At the r²SCAN level, BiCuS (Pnma, orthorhombic) shows a real part of the relative permittivity at 633 nm of 12 and an imaginary part of the dielectric function at 633 nm of 14.

At the r²SCAN level, La4RhPt3 (Pmm2, orthorhombic) shows a real part of the relative permittivity at 633 nm of 5.6 and an imaginary part of the dielectric function at 633 nm of 19.

At the r²SCAN level, NbRuRhAu (Pmmm, orthorhombic) shows a real part of the relative permittivity at 633 nm of 1.1 and an imaginary part of the dielectric function at 633 nm of 44.

According to r²SCAN, CaAg3In2 (Cmcm) has a real part of the relative permittivity at 633 nm of -15 and an imaginary part of the dielectric function at 633 nm of 18.

At the r²SCAN level, YPtIn4 (Cmcm, orthorhombic) shows a real part of the relative permittivity at 633 nm of -4.4 and an imaginary part of the dielectric function at 633 nm of 29.

At the r²SCAN level, TaCuSi (Pnma, orthorhombic) shows a real part of the relative permittivity at 633 nm of 5.4 and an imaginary part of the dielectric function at 633 nm of 16.

According to r²SCAN, HfNbGa2 (Amm2, orthorhombic) has a real part of the relative permittivity at 633 nm of 4.2 and an imaginary part of the dielectric function at 633 nm of 19.

At the r²SCAN level, Mg6Pt2Ag (P-3m1, trigonal) shows a real part of the relative permittivity at 633 nm of -8.9 and an imaginary part of the dielectric function at 633 nm of 13.

According to r2SCAN+rVV10, Hg2GaBr (P2_1/m, monoclinic) has a real part of the relative permittivity at 633 nm of 19 and an imaginary part of the dielectric function at 633 nm of 17.

At the r²SCAN level, Hf3NbC4 (R-3m, rhombohedral) shows a real part of the relative permittivity at 633 nm of 7.6 and an imaginary part of the dielectric function at 633 nm of 12.

At the r²SCAN level, Ti4ZnGa11 (P4mm, tetragonal) shows a real part of the relative permittivity at 633 nm of 11 and an imaginary part of the dielectric function at 633 nm of 29.

At the r²SCAN level, ScTi2 (Cmcm) shows a real part of the relative permittivity at 633 nm of 2.4 and an imaginary part of the dielectric function at 633 nm of 24.